DFT results

one carbon atom introduced into the amorphous Ta4N structure, averaged over structural models, ZPE neglected; r²SCAN (remark: not checked against measurements; a cell of the glass isn't fully settled; a most stable site has a host atom moved to another place, and a lower one may have been missed; the glass itself settled at a site, which makes this unsure; a learned potential made the glass); solution energy at the most stable site per atom, relative to diamond: -1.69 eV
coherent rutile TiO2/GeO2 multilayer with periodic (101) stacking, (m, n) = (2, 2) cation layers, stress σ = 0, space group P21/c; DD-PBE0 on r²SCAN+rVV10 geometries (remark: not checked against measurements); computed E_gap: 3.75 eV
bare amorphous InGaZnO4, N atom (in C9H17N2Zr; bonded to 2 C and Zr, and to Zn of the surface; one of 2 alike) of reacted ZrCp(NMe2)3 (split into C9H17N2Zr (on O and Zn) and C2H6N (on Ga)), coverage 0.86 per nm²; PBEsol ΔSCF on r²SCAN+rVV10 geometries (remark: not checked against measurements; one small patch, and a learned potential made the glass; other products may be lower); N 1s core-level binding-energy shift relative to N bonded to 2 C and Zr in gaseous ZrCp(NMe2)3, averaged over 3 such atoms: 1.70 eV
a-SiO2 terminated by OH at an areal density of 4.1 nm⁻², band of the antisymmetric deformation of CH3 bonded to C (mixed with the scissor of CH2 bonded to two C; 2 modes per cell) at the reacting site before the step O-H* + O-Si(nPr)Cl2* → (O)2Si(nPr)Cl* + HCl (earlier: Si(nPr)Cl3 binds at O-H and loses Cl as HCl), simulation cell of 1.5 nm²; GGA-PBEsol (remark: not checked against measurements; one small patch, and a learned potential made the glass; rough, from few k-points); IR band intensity per simulation cell (sum over both field directions parallel to the surface): 13 km/mol
polar o-ZrO2 with 12.5% of the cations replaced by Tb and 3.12% of the O sites left vacant as compensation, cell and ions relaxed to zero stress, single Zr28Tb4O62 SQS cell, single-domain state, 1 along the long axis, 3 along P measured from the fluorite phase; r²SCAN+rVV10 (remark: a more distorted form of the stress-free polar phase is lower); e33 (clamped-ion): 0.54 C m⁻²; internal-strain contribution to the piezoelectric constant e33: -1.65 C m⁻²; clamped-ion C33: 412 GPa
bare Mo(110) slab, C atom (bonded to H, 2 C and Ru, and to Mo of the surface) of intact adsorbed Ru(EtCp)2, adsorbate coverage of 0.89 per nm²; RPBE ΔSCF on r²SCAN+rVV10 geometries (remark: its lab check passed, but had no case like this; partly dissociated, with a bond stretched by over 18%); C 1s binding energy (referenced to the Fermi level, calibrated to one measured line): 284.25 eV
baddeleyite-type HfO2, (Si(Hf)–V(O)) defect complex, O sublattice position coordinated by 3 Hf atoms, mean separation 2.08 Å, total spin magnetization 1 μB (charge state -1), 0 μB (charge state -2); DD-r²SCAN (remark: the host also self-traps holes; such values missed their lab check); classical (Franck-Condon) emission energy for radiative hole capture at charge -2: 4.98 eV
a free-standing (-111) film of 6 cation layers cut from monoclinic (P21/c) ZrO2, with 2 H2O taken up on each face, doped with 2 N for O and 1 O vacancy per 44 Å² cell, dopants in the middle layers; PBEsol on r²SCAN+rVV10 geometries (remark: not checked against measurements); solution energy with NH3 consumed and H2O released: 2.875 eV per N
wurtzite GaN (space group P6_3mc, no. 186), (Be(Ga)–Sc(Ga)) defect complex, total magnetic moment 1 μB for q = 0 and 0 μB for q = -1; r²SCAN (remark: one charge would lose its carrier to a band; such values missed their lab check); effective vibrational quantum ħΩ at charge 0 along the generalized coordinate Q between charge states 0 and -1: 29 meV; Franck–Condon shift d_FC in charge state -1, from the geometry of charge state 0: 0.95 eV; Huang–Rhys factor S for relaxation in charge state -1 from the geometry of charge state 0: 19; effective vibrational quantum ħΩ at charge -1 along the generalized coordinate Q between charge states 0 and -1: 46 meV; PL FWHM (0 K, electron capture, initial charge 0): 0.43 eV
AlHF adsorbed on the Al-terminated NiAl(100) surface; optB88-vdW//rev-vdW-DF2 (remark: the same calculation in rev-vdW-DF2 missed its lab check); energy of formation from Al(s) and HF(g): -2.82 eV
amorphous multicomponent oxide with In, Ga and Zn cations in a mole ratio of 2:3:1, In atom (neighbours O at 2.03, 2.07, 2.09, 2.16 and 2.49 Å; nearest metal Zn at 3.09 Å; 4.51 Å from the defect) at an O vacancy holding one H (charge 0; as H on metal; the missing O was bonded to 2 In and 2 Ga; nearest metals Ga at 2.0 Å, In at 2.1 Å, Ga at 2.2 Å, In at 2.2 Å and Zn at 3.4 Å); LAK on r²SCAN geometries (remark: not checked against measurements; a learned potential made the glass; it may ionize in a larger cell; the isotropic part lacks core polarization; this form is never the stable one in HSE06); isotropic part of the ¹¹⁵In hyperfine tensor: 234 MHz; smallest-magnitude principal value of the ¹¹⁵In hyperfine tensor: 230 MHz; ¹¹⁵In hyperfine interaction along the principal axis of second-strongest coupling: 230 MHz; largest-magnitude eigenvalue of the In-115 hyperfine matrix: 242 MHz
a bilayer of GaSe-type Ga2SeTe (Se-Ga-Ga-Te from the bottom) in AbbA CbbC stacking, sites lettered from the bottom, anions in capitals; rev-vdW-DF2 (remark: not checked against measurements); computed E_gap: 0.85 eV